Computed values

At the HISS level, a Tc atom occupying a Hf lattice site in monoclinic HfO2 (net spin 2 μB at charge -1 and 1 μB at charge -2) (remark: such barriers missed their lab check, and real ones can be far lower) shows a classical capture barrier from the configuration-coordinate curves (electron capture at charge -1) of 0.00 eV and a Marcus capture barrier (electron capture at charge -1) of 0.00 eV.